Simulation summary

- hexagonal RuBC [No. 187]: PBEsol (remark: not the ground state) electronic DOS in a window of about ±0.2 eV centered on the Fermi energy 0.859 states/eV per atom, spin polarization near the Fermi level -2.45 %, highest spin magnetic moment among all atomic sites 0.544 Bohr magnetons